- Si(100)-(2×1) with the dangling bond of each dimer atom saturated by H, band of the C-C stretch of CH3 bonded to C (mixed with the rock of CH3 bonded to C; bend of CH bonded to two C and Ru; the lower in wavenumber of 2 such; one mode per cell) at the reacting site after the step Si-H* + Ru(EtCp)(dmpd) → Si-Ru(EtCp)* + Hdmpd (dmpd = 2,4-dimethylpentadienyl), 1.2 nm² cell: PBEsol (remark: not checked against measurements; the product may have lower forms) out-of-plane IR intensity per cell 0.2 km/mol
- hexagonal La2O3 in P-3m1, Pd migration by the interstitial mechanism, path: the lowest for long-range travel within one plane, charge +2: HSE06 (remark: not checked against measurements) migration energy barrier 1.74 eV
- amorphous indium gallium zinc oxide with an atomic ratio of In:Ga:Zn = 1:3:6, O atom (bonded to 1 Ga and 2 Zn at 1.83 to 1.93 Å), defect-free, quenched sample 7: r²SCAN with semicore states (remark: such values missed their lab check; a learned potential made the glass) C_Q (e²qQ/h) of ¹⁷O 4.00 MHz
- Cl_i in a-InGaZnO<sub>4</sub>, mean over sites: HSE06 (relaxed in HSE06) + transition-state theory with r²SCAN prefactors (remark: a learned potential made the glass; not checked against measurements; a lower hop is often missed; one hop doesn't show how mobile it is) decimal logarithm of the per-second rate for Cl hopping to another site over the lowest barrier, charge -1, at 100 °C -3.7, decimal logarithm of the per-second rate for Cl hopping to another site over the lowest barrier, charge -1, at 250 °C 1.0, decimal logarithm of the per-second rate for Cl hopping to another site over the lowest barrier, charge -1, at 400 °C 3.6
- wurtzite ZnO with 4.17% Na on the cation sublattice compensated by V_O on 2.08% of O sites, stress-free, one quasi-random Zn46Na2O47 cell, uniform polarization reversal through the layered hexagonal structure: r²SCAN+rVV10 (remark: not checked against measurements) polarization reversal barrier 82.3 meV per formula unit, energy of the switched state relative to the initial state, with the dopant sites unchanged 1.2 meV per formula unit, spontaneous polarisation along c, taken as half the switched charge 81.2 μC/cm2
- the reaction CH3CH(CH3)OH* → CH3CH(CH3)O* + H* on Ir(111) precovered with 1.9 hfac per nm², 1.61 nm² cell, hfac: hexafluoroacetylacetonate: harmonic transition-state theory on RPBE//rev-vdW-DF2 (remark: any barrier to entering the layer is left out; may be too fast, as any rise to the separated fragments isn't counted) decadic logarithm of the reactive sticking coefficient at 300 °C in the absence of blocking by the layer -15.1
- gaseous Mg(OH)(dmap)⁻, doublet, anion of: (1-dimethylamino-2-propoxo)(hydroxo)magnesium: ωB97X-D3(BJ) (remark: the ion is at best metastable) zero-point vibrational energy 5.033 eV
- Si<sub>3</sub>N<sub>4</sub>/Si(001), N atom (bonded to 3 Si at 1.67 to 1.73 Å; 4.3 Å from the defect's centre; 3.7 Å into the amorphous Si3N4 from the other interface) at interstitial H (charge -1; 4.6 Å into the amorphous Si3N4 from the interface) in a stack: r²SCAN ΔSCF on HSE06 geometries (remark: atoms' shifts narrowly missed their lab check; one small model of the interface) N 1s binding energy shift with respect to the same atom without the defect -0.16 eV